Calculated properties

formula  symmetry  method  result
Sn6Ag3Li17  P31m  r²SCAN  real relative permittivity (n² − k²) at 633 nm 7.1; ε2 at 633 nm 11
Y6GeSe3S2  C2/m  r²SCAN  average Bader volume per Y atom 15.9 Å3; average Bader volume per Ge atom 33.2 Å3; average Bader volume per Se atom 32.0 Å3; average Bader volume per S atom 27.9 Å3
RuFeNb6  I4/mmm  r²SCAN  total magnetic moment per atom 0.0 μ_B/atom
IrCo2Nb2  P4/mbm  r²SCAN  free-carrier plasma frequency 2.85 eV; rms electron group velocity at EF 3.17 ×10⁵ m/s; ρ0λ product 21.3 ×10⁻¹⁶ Ω m²; min. plasma freq. 2.49 eV; largest principal plasma frequency 3.45 eV; ρλ along the most favorable axis 15.5 ×10⁻¹⁶ Ω m²
Ir3Co5La16  Cm  r²SCAN  formation energy -0.2 eV per atom
TaCuS2  P63mc  r²SCAN  closest Cu–S contact distance 2.19 angstrom; closest Ta–S contact distance 2.48 angstrom
CrC3N3H6S6  R-3  HSE  calculated smallest valence-to-conduction band separation at the same k-point 3.54 eV
CaZn2In2  I4/mmm  r²SCAN  Ca-site Vzz 1.22 ×10²¹ V/m²; EFG asymmetry (Ca) 0.00; absolute value of eQV_zz/h at the calcium nucleus 1.20 MHz; highest pure quadrupole resonance frequency of calcium 0.257 MHz; Zn-site Vzz -3.57 ×10²¹ V/m²; EFG asymmetry (Zn) 0.00
half-Heusler BiNiMg  F-43m  r²SCAN  interband ε2 at 0.5 eV 15; interband ε2 at 0.75 eV 20; interband ε2 at 1 eV 9.4; interband ε2 at 1.25 eV 5.0; interband ε2 at 1.5 eV 7.5; interband ε2 at 2 eV 3.1
RhPd2Sb  P4/mmm  r²SCAN  Pd-site Vzz -8.44 ×10²¹ V/m²; EFG asymmetry (Pd) 0.20; absolute value of eQV_zz/h at the palladium nucleus 135 MHz; highest pure quadrupole resonance frequency of palladium 40.1 MHz; Rh-site Vzz -8.69 ×10²¹ V/m²; EFG asymmetry (Rh) 0.00
Pt8Au  Immm  r²SCAN  5d-projected electron count per Pt site in the occupied bands 8.9; occupied Pt 5d band center relative to the Fermi level -3.26 eV; 5d-projected electron count per Au site in the occupied bands 9.7; occupied Au 5d band center relative to the Fermi level -4.42 eV
ScPdBa2O6  Fm-3m  r²SCAN  450 nm reflectance 29 %; 550 nm reflectance 23 %; 633 nm reflectance 20 %; 650 nm reflectance 19 %
Ca3Ru2Ga9  Immm  r²SCAN  L* 77; CIELAB a* 2; CIELAB b* (+ yellow, − blue) 0.00; chroma (C*ab) 2
ZnTl2Br4  P21/m  HSE  calculated smallest valence-to-conduction band separation at the same k-point 4.27 eV; calculated Eg (with SOC) 3.80 eV; calculated SOC-corrected minimum direct gap 3.90 eV
Na2Zn3SnP4  Cm  r2SCAN shifted to the HSE06 gap  calculated E_onset − Eg 0.79 eV; absorption threshold for vertical transitions at α = 10 μm⁻¹ 2.69 eV; direct absorption coefficient at 589 nm 4.4 per μm; ideal solar conversion efficiency of a 0.5 micron thick PV cell without phonon-assisted absorption 21.3 %
MnC6N2H4Br2  P21  r2SCAN+rVV10  formation energy -0.2 eV per atom
GaInIrSr  R3m  r²SCAN  V/N 24 Å3/atom
K2MnUTe4  P2/m  r2SCAN+rVV10  μ_0M_s 0.30 T; electron spin polarisation at εF 100 %
FrAlPo2  C2/c  r2SCAN+rVV10 shifted to the HSE06 gap  long-wavelength refractive index 2.47; high-frequency relative permittivity 6.10; index of refraction at 589 nm 2.74; zero-frequency electronic birefringence Δn(0) 0.165; birefringence at 589 nm 0.194; absorption threshold for vertical transitions at α = 1 μm⁻¹ 2.47 eV
Y5Rh2Pt2  Cmce  r²SCAN  N(EF) 0.51 per eV per atom
RuFeTaSc  F-43m  r²SCAN  C_abs/V of a small sphere in water (400–700 nm) 8.3 μm²/μm³; C_abs/V of a small sphere in water (700–1350 nm) 4.4 μm²/μm³
Rb3GdP2S8  P21  r2SCAN+rVV10  closest P–S contact distance 2.01 angstrom; closest Gd–S contact distance 2.82 angstrom; closest Rb–S contact distance 3.26 angstrom
C11H11CdN3O8  P-1  r2SCAN with spin–orbit coupling  spin splitting ΔEVB 0.00 meV; valence-band spin-splitting coefficient α 0.00 eV Å; CB spin splitting 0.00 meV; CB spin-splitting coefficient α 0.00 eV Å
AmFeSr2O6  Fm-3m  r2SCAN+U  Sr-site Vzz 0.00 ×10²¹ V/m²; Fe-site Vzz 0.00 ×10²¹ V/m²; Am-site Vzz 0.00 ×10²¹ V/m²; O-site Vzz 5.39 ×10²¹ V/m²; EFG asymmetry (O) 0.00; absolute value of eQV_zz/h at the oxygen nucleus 3.34 MHz